compound & space group & method & Seebeck coefficient with 10¹⁹ electrons per cm³ at 900 K by AMSET [μV/K] & rate at which polar phonons scatter electrons in the pure crystal at 900 K [per ps] & share of polar phonons in the pure crystal's scattering of electrons at 900 K [%] \\
\hline
silver indium gallium selenide Ag$_{2}$InGaSe$_{4}$ & I-4 & AMSET without the carriers' screening of phonons (r2SCAN's bands fitted to HSE06's, with spin-orbit coupling) & -182 & 81.3 & 93 \\